DFT results

| crystal | case | functional | remark | result |
|---|---|---|---|---|
| gaseous SiH3(SH) | name: (sulfanyl)silane | ωB97M-V//ωB97X-D3(BJ) | not checked against measurements | vertical ionization energy 9.95 eV; adiabatic ionization energy 9.66 eV |
| gaseous BiH | name: bismuth monohydride | r2SCAN-D4//ωB97X-D3(BJ) | not checked against measurements | vertical ionization energy 8.25 eV; vertical electron affinity 1.18 eV; adiabatic electron affinity 1.20 eV; anion vertical detachment energy 1.19 eV |
| gaseous Sc(MeCp)3 | name: tris(methylcyclopentadienyl)scandium | PBE0-D3(BJ)//ωB97X-D3(BJ) | not checked against measurements | vertical ionization energy 6.45 eV; adiabatic ionization energy 6.32 eV; vertical electron affinity 0.24 eV; adiabatic electron affinity 0.50 eV; anion vertical detachment energy 0.53 eV |
| gaseous ScOBr | name: bromooxoscandium | B2GP-PLYP-D3(BJ)//ωB97X-D3(BJ) | not checked against measurements; an electronic state is unsure | vertical ionization energy 10.42 eV |
| gaseous SiOI | name: iodooxosilicon | B2GP-PLYP-D3(BJ)//ωB97X-D3(BJ) | not checked against measurements | vertical ionization energy 9.34 eV; vertical electron affinity 2.63 eV; adiabatic electron affinity 3.26 eV; anion vertical detachment energy 3.53 eV |
| gaseous Si(SiH3)F | name: fluoro(silyl)silicon | r2SCAN-D4//ωB97X-D3(BJ) | this method's mean absolute error is over its lab check's limit | vertical ionization energy 8.42 eV |
| gaseous HfCl2(NH3) | name: amminedichlorohafnium | PBE0-D3(BJ)//ωB97X-D3(BJ) | not checked against measurements | vertical ionization energy 6.34 eV; adiabatic ionization energy 5.71 eV; vertical electron affinity 0.58 eV; adiabatic electron affinity 0.61 eV; anion vertical detachment energy 0.79 eV |
| gaseous WBr3 | name: tungsten tribromide | CCSD(T)//ωB97X-D3(BJ) | not checked against measurements | vertical ionization energy 8.09 eV; vertical electron affinity 1.65 eV; adiabatic electron affinity 2.10 eV; anion vertical detachment energy 2.64 eV |
| gaseous FeF | name: iron monofluoride | B2GP-PLYP-D3(BJ)//ωB97X-D3(BJ) | not checked against measurements; a ground state's spin is unsure | vertical ionization energy 8.32 eV; adiabatic ionization energy 8.22 eV; vertical electron affinity 1.28 eV; adiabatic electron affinity 1.32 eV |
| gaseous AlH(CF3) | name: hydrido(trifluoromethyl)aluminium | CCSD(T)//ωB97X-D3(BJ) | not checked against measurements | vertical ionization energy 8.59 eV; adiabatic ionization energy (the cation is rearranged) 6.05 eV; vertical electron affinity 1.49 eV; adiabatic electron affinity 1.92 eV; anion vertical detachment energy 2.30 eV |
| gaseous IrMeF3 | name: trifluoro(methyl)iridium | r2SCAN-D4//ωB97X-D3(BJ) | not checked against measurements; a ground state's spin is unsure | vertical ionization energy 10.52 eV; adiabatic ionization energy 9.59 eV; vertical electron affinity 2.82 eV; adiabatic electron affinity 3.39 eV |
| gaseous Rh(PF3) | name: (trifluorophosphine)rhodium | ωB97M-V//ωB97X-D3(BJ) | not checked against measurements | vertical ionization energy 8.14 eV; adiabatic ionization energy 7.76 eV |